SnSi2O6 (C222), P2 ordering, 67% unlike pairs
functional: SCAN
remark: doubtful: it includes the strain energy of another functional's geometry
relative energy vs. the C222 ordering with 67% heteroatomic pairs: 17.32 meV atom⁻¹

NbTaY2O8 (P2)
functional: GGA-PBEsol
average nearest-neighbor distance at the 8-coordinate Y site: 2.349 angstrom

FeIn2BiO6 (R3)
functional: LDA
remark: not the ground state
largest local spin magnetic moment μ_spin: 3.866 Bohr magnetons

Pb5Zn3Se4Te4 (Cm), at the lattice parameters of Zn3Hg5Se4Te4
functional: GGA-PBEsol
median of the energy distribution of optical transitions: 2.185 eV

Al2FeTa6 (P-62m)
functional: vdW-DF2
density of electronic states g(E) within roughly 0.2 eV on either side of the Fermi level: 0.668 states/eV per atom

MgTe (Fm-3m), +1% uniaxial strain along [001], other dimensions held
functional: HSE
optical absorption threshold at 10 per micron: 3.124 eV
optical reflectivity at a wavelength of 589 nm: 25.17 %
real refractive index (589 nm): 3.014
k at 589 nm: 0.000
real refractive index (193 nm): 1.998
k at 193 nm: 2.701

Mn2GeBr6 (P-31m), P-31m ordering, 33% unlike pairs
functional: HLE16
calculated E_gap: 2.6 eV

CdPt4PdSb (P4/mmm)
functional: PET-MAD-S 1.6 (machine-learned potential)
ΔHf: -0.3 eV atom⁻¹

CH2N4 (P1)
functional: HSE06+D3
calculated min. direct gap: 7.134 eV
harmonic average of the effective mass of holes over crystal directions: 4.476 m_0

Ru2Mo3V4 (P-3m1), at 8 GPa
functional: r²SCAN
a-axis lattice constant: 4.249 angstrom
lattice constant c: 7.858 angstrom
volumetric mass density: 9.379 g/cm³
⟨dNN⟩: 2.579 angstrom
smallest first-neighbour distance of ruthenium: 2.555 angstrom
longest center-to-vertex distance in the Ru coordination polyhedron: 3.016 angstrom

Tl2Ni3Se2 (R-3m)
functional: PET-OMat-S (machine-learned potential)
remark: without LO-TO splitting
top zone-centre optical mode: 315 cm-1

NbVMo4 (P21/m), +1.2% biaxial strain in the (001) plane
functional: r²SCAN
a-axis lattice constant: 2.766 angstrom
b: 4.491 angstrom
lattice constant c: 15.23 angstrom
volumetric mass density: 9.266 g/cm³
⟨dNN⟩: 2.662 angstrom
smallest first-neighbour distance of niobium: 2.750 angstrom